Calculations on a Hf atom (in HfI3; bonded to 3 I, and to 3 F of the surface) of reacted HfI4 (split into HfI3 (on F) and I (on Hf)) on fluorinated m-HfO₂(1̄11) at a coverage of 18.3 F atoms nm⁻² (coverage = 0.76/nm2) with PBEsol ΔSCF on r²SCAN+rVV10 geometries (remark: its lab check passed, but had no case like this; the surface is metastable, as it has a lower form; other products may be lower; less sure for a transition metal in a compound) yield a Hf 4f7/2 binding energy shift relative to the substrate peak of -0.62 eV.